{"compound": "oxygen interstitial near the heterointerface of an amorphous SiO2 film on amorphous InGaZnO4", "system": "3.7 Å from interface 1 in a-InGaZnO4, bonded to 1 O for q = +2 and to 2 Ga + 1 In for q = -2", "method": "HSE", "remark": "one site in one model; a metastable level; the glass itself may hold the carrier; includes a wider rearrangement of the stack; not converged with the cell's size; its depth differs with its charge; this method missed its lab check", "transition level above valence band of amorphous SiO2 (-1/-2) [eV]": 2.06, "transition level below conduction band of amorphous SiO2 (-1/-2) [eV]": 5.41}
{"compound": "interstitial O near the SiO2/4H-SiC interfaces on both polar faces (model 3)", "system": "0.7 Å into the amorphous SiO2 from interface 1, the Si face, (0001), of 4H-SiC against SiO2, bonded to 1 C + 1 Si at charge +2, bonded to 2 Si at charge -2", "method": "HSE", "remark": "one site in one model; a metastable level; this method missed its lab check", "transition level above valence band of amorphous SiO2 (+1/0) [eV]": 2.83, "transition level below conduction band of amorphous SiO2 (+1/0) [eV]": 4.64}